First-principles data

PBEsol gives substitutional Y (Au site) at the 1/2⟨110⟩ dislocation of 60° character in gold (space group No. 225) (dislocation with b = 1/2⟨110⟩ lying along ⟨110⟩ in the (111) slip plane, defect–image distance 8.7 Å along the line) a distance from Y to its nearest atom (in the bulk) of 2.90 Å and a Löwdin charge of Y (in the bulk) of -0.31 e.